hydroxylated anatase TiO2(001) surface (4.7 terminal OH/nm²), Ti atom (in I2Ti; bonded to 2 I, and to 2 O of the surface) of the adsorbed product of the step O-H* + O-TiI3* → (O)2TiI2* + HI (earlier: TiI4 binds at O-H and loses I as HI), θ = 0.78 nm⁻² | r2SCAN ΔSCF on r2SCAN+rVV10 geometries (remark: its lab check passed, but had no case like this; the real surface's full reconstruction is left out; the product may have lower forms; less sure for a transition metal in a compound) | Ti 2p3/2 relative binding energy (substrate line set to zero) -0.97 eV | Ti 2p3/2 initial-state shift vs. the substrate line -0.94 eV | core-hole screening contribution to the Ti 2p3/2 BE shift relative to the substrate signal -0.03 eV
clean C54 TiSi2(001) surface, surface Ti atom (bonded to 8 Si, and to Cl of the adsorbate; 0.1 Å above the adsorbate-free surface's top heavy atom) beside reacted SiH3Cl (split into SiH3 (on Si and Ti) and Cl (on Ti)), θ = 0.64 nm⁻² | PBEsol ΔSCF on r2SCAN+rVV10 geometries (remark: its lab check passed, but had no case like this; the thin slab distorts; the surface is metastable, as it has a lower form; other products may be lower) | Ti 2p3/2 relative binding energy (substrate line set to zero) 0.78 eV
bare TiN(100), surface Ti atom (bonded to 5 N, and to O of the adsorbate; level with the adsorbate-free surface's top heavy atom; one of 2 alike) beside reacted BuPO3H2 (split into C4H10O3P (on Ti) and H (on Ti)), coverage 0.56 per nm² | PBEsol ΔSCF on r2SCAN+rVV10 geometries (remark: its lab check passed, but had no case like this; other products may be lower) | Ti 2p3/2 relative binding energy (substrate line set to zero) 0.45 eV